Simulation summary

[PBE0-D3(BJ)/SMD//B3LYP-D4] aqueous reaction with reactants CH₃C(O)OOH and Si(SiH₃)₄ and products CH₃COOH and Si(SiH₃)₃(OSiH₃), solutes in molecular (undissociated) form, 1 M in pure water, implicit solvation only (remark: checked against only a few measurements): Gibbs energy of reaction at 25 °C = -439.6 kJ/mol